DFT results

Task: estimate the HSE06 hybrid DFT result for a KHfO3(001) slab in C2/c (film thickness 8.3 Å).
Answer: calculated band gap 4.5 eV

Q: What does SOGGA give for Au7In6Sb2 in P-3m1?
A: The calculated band gap is 0.0 eV.

Task: estimate the HSE06 hybrid DFT result for a HfNb2VC4(100) slab in I4/mmm (film thickness 4.4 Å).
Answer: calculated band gap 0.0 eV

Task: estimate the BEEF-vdW result for In4Cu4Bi3Sb in P-43m.
Answer: calculated band gap 0.0 eV

Q: What does r2SCAN meta-GGA give for ordered Ba0.5Sr0.5NiZnGe2 in C222?
A: The calculated band gap is 0.0 eV.

Task: estimate the HSE06 hybrid DFT result for a HNiOCl(010) slab in R3m (film thickness 6.5 Å).
Answer: calculated band gap 4.1 eV

Q: What does HSE06 hybrid DFT give for the (100) surface of ScRuNiSi2 in I-4m2 (11.5 Å film)?
A: The calculated band gap is 0.0 eV.

Task: estimate the HSEsol result for Ba3Os2RuRh3P6 in F222.
Answer: calculated band gap 0.0 eV

Q: What does SOGGA give for a Sc5Sb4S(110) slab in I4/mmm (film thickness 8.6 Å)?
A: The calculated band gap is 0.0 eV.

Task: estimate the HSE06 hybrid DFT result for the (100) surface of SrPt2CuGa in I-4m2 (8.3 Å film).
Answer: calculated band gap 0.0 eV

Q: What does HSE06 hybrid DFT give for Ag2GeSbS4 in Pmn2_1?
A: The calculated band gap is 0.0 eV.

Q: What does HISS give for Li2PbF6 in P-31m?
A: The calculated band gap is 6.3 eV.

Task: estimate the TASK result for Pb3Sn2S2Te3 in Cm.
Answer: calculated band gap 0.8 eV

Task: estimate the HISS result for a (001) film of Sc5Si2Te2 (about 11 Å thick (on the ordered crystal's own axes), with Ga for the outermost Sc).
Answer: calculated band gap 0.0 eV

Q: What does HSE06 hybrid DFT give for Fe3Ir in Pmmn?
A: The calculated band gap is 0.0 eV.

Task: estimate the DFT-LDA result for Au3Sn3Bi in R-3.
Answer: calculated band gap 0.0 eV